First-principles data

DFT-r2SCAN gives the titanium aluminum carbide Ti2AlC in P63/mmc, #194 (MAX phase, tensile loading along [2-1-10] under uniaxial-stress conditions) a true tensile stress (at 15% tensile strain) of 29.9 GPa, a true tensile stress (at 17.5% tensile strain) of 32.3 GPa, a true tensile stress (at 20% tensile strain) of 33.6 GPa, a true tensile stress (at 21.2% tensile strain) of 33.4 GPa and a true tensile stress (at 22.5% tensile strain) of 30.0 GPa.
RPBE//rev-vdW-DF2 predicts that the elementary step CH3CH2I* → CH3CHI* + H* on Rh(111) precovered with 1.9 cyclopentadienyl groups per nm² (in-plane cell area 1.57 nm²) (remark: any barrier to entering the layer is left out; only an estimate, as no saddle converged; a reactant or product has no intact minimum; further bonds break past the saddle) has an energy of the transition state relative to the gas-phase reactant of 0.79 eV.
DFT-HSE06 predicts that P on Si's site next to Sc on Si's site in 4H-SiC in P63mc (in its lowest form at each charge) (remark: not checked against measurements) has a lowest principal value of the elastic dipole (positive if it expands the crystal) (charge 0) of 4.9 eV, a middle principal value of the elastic dipole (positive if it expands the crystal) (charge 0) of 10.7 eV and a highest principal value of the elastic dipole (positive if it expands the crystal) (charge 0) of 14.5 eV.
DFT-r2SCAN gives the Cl-O pair (Cl off-centre on a vacant Ir site and O off-centre on a vacant Ir site) in Ir in Fm-3m, #225 (108 sites, Cl–O distance 2.23 Å, site-to-site distance 2.72 Å, zero shared host neighbours, Cl 4-fold and O 2-fold coordinated by Ir) a shortest O-Ir distance of 1.94 Å and a displacement of O off the lattice site of 1.21 Å.
DFT-r2SCAN gives Ti on Hf's site next to interstitial H in HfO2 in Pca21 (in its lowest form at each charge) (remark: the supercell may bias an open shell's anisotropy; not checked against measurements) a lowest principal value of the elastic dipole (positive if it expands the crystal) (charge 0) of -3.3 eV, a middle principal value of the elastic dipole (positive if it expands the crystal) (charge 0) of -0.1 eV and a highest principal value of the elastic dipole (positive if it expands the crystal) (charge 0) of 2.3 eV.
RPBE-D3(0) on r2SCAN+rVV10 geometries gives one Xe atom on free-standing monolayer h-BN with a 13-atom hole (the three rings about one B) whose 9 rim atoms each carry one H (remark: r2SCAN+rVV10 missed its lab check on the few such cases measured; partly strain, at r2SCAN+rVV10's lattice constant) a barrier to pass through the sheet from its physisorption well of 0.058 eV.
HSE06 on r2SCAN geometries gives a Ga atom (bonded to 4 O at 1.81 to 1.85 Å) in amorphous indium gallium zinc oxide with an atomic ratio of In:Ga:Zn = 2:3:1 (quenched sample no. 7, free of defects) (remark: such values missed their lab check; a learned potential made the glass) a quadrupole coupling C_Q of ⁷¹Ga of 17.8 MHz.
DFT-r2SCAN predicts that cleavage on the (001) plane of nickel germanide NiGe in Pnma, #62 (MnP-type cell with c > a > b, cleaved at a 1.00 Å layer spacing, leaving Ge atoms topmost on each face) has a density of broken bonds of 32.7 per nm² and a longitudinal elastic stiffness along the plane's normal of 199 GPa.
rev-vdW-DF2 predicts that a single adsorbed Co atom on α-cristobalite SiO2(101) with 4.9 Cl per nm² of surface (unreacted with the surface) (remark: the same calculation in r2SCAN+rVV10 missed its lab check; an atom lies within the surface; rests on an intact structure that is metastable against reacting with the surface) has a binding energy against the free atom (positive if bound) of 1.03 eV.
DD-r2SCAN gives a Sn dopant on an In site adjacent to interstitial O (Sn_In–O_i) in bixbyite In2O3 (energetically preferred configuration in each charge state) (remark: the pair may not be bound; the supercell may bias an open shell's anisotropy; not checked against measurements) a slope of the formation energy with tensile biaxial strain in the (001) plane (charge +2, Fermi level at the valence band top, minimum over orientations) of -131 meV/%, a slope of the formation energy with tensile biaxial strain in the (001) plane (charge +2, Fermi level at the valence band top, maximum over orientations) of -65 meV/%, a slope of the formation energy with tensile strain under uniaxial stress along [110] (charge +2, Fermi level at the valence band top, minimum over orientations) of -104 meV/% and a slope of the formation energy with tensile strain under uniaxial stress along [110] (charge +2, Fermi level at the valence band top, maximum over orientations) of 14 meV/%.
ωB97M-V without VV10//ωB97X-D3(BJ) gives gaseous Ti(NCO)(NMe2)3 (name: tris(dimethylamido)(isocyanato)titanium) a dipole moment of 4.77 D.
r2SCAN with a full core hole predicts that an O atom (neighbours Zn at 1.90 Å (which has 4 O), Zn at 1.98 Å (4 O), Zn at 2.04 Å (4 O), Zn at 2.05 Å (5 O)) in amorphous In-Zn-O with In:Zn = 1:3 (quenched, defect-free, sample ID 5, 1 eV broadening applied, energy calibrant: measured ZnO peak) (remark: such values missed their lab check; a learned potential made the glass) has an onset of the O K-edge absorption (where the cross-section reaches 0.25 Mb) of 532.02 eV, a centroid of the O K-edge absorption (over 528 to 548 eV) of 538.70 eV, a peak energy of the O K-edge absorption (1st of 4 peaks) of 535.2 eV, a peak energy of the O K-edge absorption (2nd of 4 peaks) of 540.1 eV, a peak energy of the O K-edge absorption (3rd of 4 peaks) of 541.9 eV and a peak energy of the O K-edge absorption (4th of 4 peaks) of 546.8 eV.
r2SCAN+rVV10 gives silicon (100) surface, initially bare with p(2×2) buckled dimers, with 3.4 × 10¹⁴ I atoms/cm² adsorbed (surface area of 1.18 nm² per cell) (remark: from a provisional projection) a mean ICOHP of the intact back bonds to Si before the modification (surface Si bonded to 1 I of the added atoms) of -5.59 eV and a mean ICOHP of the intact back bonds to Si after the modification (surface Si bonded to 1 I of the added atoms) of -5.22 eV.
DFT-r2SCAN gives a Zn atom (bonded to 3 O and 1 H; to 4 O without the defect; 1.80 Å from the defect) at an O vacancy holding one H (charge -1; as H on metal; the missing O was bonded to 1 Ga and 3 Zn; nearest metals Zn at 1.6 Å, Zn at 1.8 Å, Ga at 1.9 Å, Zn at 2.0 Å and In at 3.4 Å) in non-crystalline InGaZnO4 (remark: such values missed their lab check; a learned potential made the glass; metals trap two of the electrons, and in HSE06 such forms are almost never as stable as charge +1; the sign means little, as η is near 1) a quadrupole coupling C_Q of ⁶⁷Zn of 20.4 MHz and a field-gradient asymmetry η of 0.97.
DFT-r2SCAN predicts that Nb in Im-3m, #229 (shear plane (112), shear direction [11-1], remaining stresses zero) (remark: the structure may change to another form before the highest stress) has a strain energy (at 4.4% shear strain) of 3.0 meV/atom, a strain energy (at 5.2% shear strain) of 4.2 meV/atom, a strain energy (at 6.1% shear strain) of 5.7 meV/atom, a strain energy (at 7% shear strain) of 7.7 meV/atom, a strain energy (at 7.9% shear strain) of 9.4 meV/atom and a strain energy (at 8.3% shear strain) of 10.5 meV/atom.
r2SCAN ΔSCF on r2SCAN+rVV10 geometries gives an F atom (in F5W; bonded to W; F-W 1.87 Å) of the adsorbed product of the step O-H* + WF6 → O-WF5* + HF on GaAs(110), with one OH on each top Ga and one H on each top As (coverage 0.74 per nm²) (remark: not checked against measurements; the surface is metastable, as it has a lower form; the product may have lower forms) an initial-state part of the F 1s shift (relative to F bonded to W in gaseous WF6) of -2.08 eV.
r2SCAN ΔSCF gives a Si dopant on a Ga site adjacent to a Zn dopant on a Ga site (Si_Ga–Zn_Ga) in β-Ga2O3 in C2/m, #12 (charge 0, on the Ga site with 4 O at 1.84 to 1.87 Å, atom: O with 1 Si at 1.62 Å, 1 Ga at 1.97 Å and 1 Zn at 1.99 Å, 1.6 Å from the defect) (remark: such values missed their lab check) a core-level O 1s binding-energy shift (relative to the same site in the perfect crystal) of 0.24 eV, a core-level O 1s binding-energy shift (relative to the mean over O's sites in the perfect crystal) of 0.36 eV, an initial-state part of the O 1s shift (relative to the same site in the perfect crystal) of -0.07 eV and a final-state (screening) part of the O 1s shift (relative to the same site in the perfect crystal) of 0.31 eV.
r2SCAN+rVV10 predicts that the reaction 1/2 N2(g) → N(surface) on Mo(211) slab, initially bare, with N surface coverage of 4.1 atoms per square nanometre (surface area of 0.97 nm² per cell) (remark: this method missed its lab check; a rebuilt layer, which a real surface needn't reach; r2SCAN+rVV10's magnetism here may be an artefact) has a mean reaction energy (from zero up to this coverage) of -1.68 eV and a mean reaction energy (from 2.1 per nm² up to this coverage) of -1.71 eV.
binary-encounter-Bethe (BEB) theory on G0W0 levels//ωB97X-D3(BJ) gives gaseous Al(nPr)Cl2 (name: dichloro(propyl)aluminium) (remark: not checked against measurements) an electron-impact ionization rate coefficient (Maxwellian electrons, kT = 2 eV) of 3e-16 m³/s, an electron-impact ionization rate coefficient (Maxwellian electrons, kT = 3 eV) of 3.1e-15 m³/s, an electron-impact ionization rate coefficient (Maxwellian electrons, kT = 5 eV) of 2.3e-14 m³/s and an electron-impact ionization rate coefficient (Maxwellian electrons, kT = 10 eV) of 1.3e-13 m³/s.
DFT-r2SCAN gives Ta-for-Ru substitution at the coincidence-site-lattice interface of RuAl(110) with O-terminated α-quartz SiO2(0001) (one solute per 1.26 nm² of interface, lattice-matched at 10:6 surface cells with a 0° twist, mismatch strain of 1.1% and -1% taken up by SiO2) (remark: not checked against measurements; an idealized interface, with no sites tried inside the SiO2; the partner has distorted; may not be fully relaxed; the host has moments that may be an artifact; the interface was relaxed in a higher electronic state; the conductor would break within itself first; the fracture surfaces are metastable; the bare oxygen-rich face may have a lower form) a free-surface segregation energy from a substitutional site in bulk RuAl (negative if bound) (solute on the RuAl fracture surface) of -2.37 eV.
DD-r2SCAN gives Hg on Ti's site in rutile TiO2 in P42/mnm (net spin 0 μB at charge 0 and 1 μB at charge -1, in a metastable form at charge 0) (remark: one charge is never the lowest (negative U); depends on the cell's size) a transition level above valence band (0/-1) of 0.81 eV and a transition level below conduction band (0/-1) of 2.66 eV.
rev-vdW-DF2 with HSE06 band edges predicts that Cr on Zn's site in MgZn3Se4 in P-43m (an ordered alloy, with the pure elements as reservoirs) (remark: not checked against measurements) has a formation energy with Fermi level in mid gap of 1.61 eV and a most stable charge with Fermi level in mid gap of 0.00 e.
DFT-r2SCAN predicts that an H on metal at an O vacancy holding two H (charge 0) in amorphous In-Zn-O with In:Zn = 2:1 (remark: such values missed their lab check, which had only other elements; a learned potential made the glass; some sites aren't minima in HSE06; some sites include a lasting rearrangement of the glass) has a size of the quadrupole coupling C_Q of ²H (mean over 16 sites) of 0.055 MHz, a size of the quadrupole coupling C_Q of ²H (lowest of 16 sites) of 0.034 MHz, a size of the quadrupole coupling C_Q of ²H (highest of 16 sites) of 0.076 MHz, a scatter (1σ) of the size of the quadrupole coupling C_Q of ²H (over 16 sites) of 0.011 MHz, a size of the quadrupole coupling C_Q of ²H (mean over the 10 sites where it's bonded to 2 In) of 0.053 MHz and a size of the quadrupole coupling C_Q of ²H (mean over the 3 sites where it's bonded to 1 In and 1 Zn) of 0.064 MHz.
HSE06 on r2SCAN+rVV10 geometries gives tetragonal (P42/nmc) ZrO2 with Sr on 3.12% of the cation sites and W on 3.12% of the cation sites (stress-free, one quasi-random Zr30SrWO64 cell) (remark: the same calculation in r2SCAN+rVV10 missed its lab check) an energy relative to the polar Pca21 phase of 11.2 meV per formula unit.
PBEsol on r2SCAN+rVV10 geometries predicts that a coherent rutile TiO2/ZrO2 multilayer with periodic (100) stacking (cation planes per layer: 7/1, stress: 0, space group: P2, axes: ideal rutile) (remark: not checked against measurements; the rutile cell can't hold a distortion that may lower it) has a mean Born effective charge of Ti along a of 6.11 e, a mean Born effective charge of Ti along b of 6.31 e, a mean Born effective charge of Ti along c of 7.62 e, a mean Born effective charge of Zr along a of 7.17 e, a mean Born effective charge of Zr along b of 5.87 e and a mean Born effective charge of Zr along c of 6.36 e.
r2SCAN-D4//ωB97X-D3(BJ) gives the gas-phase conversion of SiHClI2 to SiHI3 via protonolysis by HI with release of HCl a reaction enthalpy at 298 K of 14.9 kJ/mol.
DFT-r2SCAN predicts that La-doped cubic SrTiO3 (Pm-3m) with 3.7% of the Sr sites substituted (6.2×10²⁰ cm⁻³) (periodic dopants in charge state q = 0, undoped lattice parameters from r2SCAN, w/o SOC) (remark: not checked against measurements; forms that distort the whole host were lower) has a dopant scattering potential for electrons (rms matrix element times cell volume, between states 0.54 Å⁻¹ apart and 0.04 eV from the band edge) of 2 eV Å³.
r2SCAN on r2SCAN+rVV10 geometries gives a surface Ru atom (bonded to 9 Ru, and to Ti of the adsorbate; level with the adsorbate-free surface's top heavy atom) beside intact adsorbed TiF4 on adsorbate-free Ru(0001) (θ = 0.99 nm⁻²) a Bader charge of Ru (ground state) of -0.32 e and a Bader charge of Ru (with the core hole, counting its charge) of -0.58 e.
rev-vdW-DF2//r2SCAN+rVV10 gives the reaction Y(OCH3)2* + F* + CH3OH(g) → Y(OCH3)3* + HF(g) at a top Y atom (originally bonded to 3 O and 3 F) on fluorinated bixbyite Y2O3(111) with 3.1 F/nm² (surface area of 1.94 nm² per cell) (remark: not checked against measurements) a reaction energy of the ligand's uptake of 0.53 eV.
DFT-r2SCAN gives an In atom (neighbours O at 2.09, 2.11, 2.15, 2.17 and 2.34 Å; nearest metal Ga at 3.04 Å; 4.83 Å from the defect) at an O vacancy with two H 2.4 and 2.7 Å away (charge +1; as H2; the missing O was bonded to 1 In, 1 Ga and 1 Zn; the metals nearest to the vacant site are Ga at 2.0 Å, Zn at 2.0 Å, In at 2.9 Å, Ga at 3.1 Å and Ga at 3.2 Å) in amorphous indium gallium zinc oxide with an atomic ratio of In:Ga:Zn = 1:2:1 (remark: a learned potential made the glass; this form is never the stable one in HSE06) a net s spin on the atom (in its PAW sphere) of 0.004 electrons, a net p spin on the atom (in its PAW sphere) of 0.000 electrons and a net d spin on the atom (in its PAW sphere) of 0.000 electrons.
r2SCAN+rVV10 gives the reaction N-H* + Cu(acac)2 → N-Cu(acac)* + Hacac (first ligand exchange) on β-Si3N4(0001) with 6.0 NH2 and 6.0 NH per nm² (1.50 nm² cell) (remark: the saddle covers only a later part of the step) a H-O distance at the transition state (a bond that the reaction forms) of 0.99 Å, a Cu-N distance at the transition state (a bond that the reaction forms) of 1.96 Å, a N-H distance at the transition state (a bond that the reaction breaks) of 2.14 Å, a Cu-O distance at the transition state (a bond that the reaction breaks, shorter of two) of 2.68 Å, a Cu-O distance at the transition state (a bond that the reaction breaks, longer of two) of 3.86 Å and a lower bound on the transition state's imaginary frequency of 39 cm-1.
DFT-r2SCAN predicts that the 13 non-hydroxyl O atoms (those within 4 Å of the defect) at interstitial H (charge +1; as a hydroxyl; nearest metals Zn at 2.4 Å, Zn at 2.5 Å, Zn at 2.7 Å, Zn at 2.8 Å and Ga at 3.1 Å) in amorphous indium gallium zinc oxide with an atomic ratio of In:Ga:Zn = 3:1:2 (remark: not checked against measurements; a learned potential made the glass; without the cell's charged background, about 0.2 eV higher per unit of positive charge) has a mean initial-state O 1s binding-energy shift (relative to the same atoms without the defect) of -0.01 eV.